DFT results

Crystal  Space group  System  Method  Volume [Å³/atom]
BiTiO$_{3}$  Pm-3m, cubic  8 GPa  PBEsol  11.6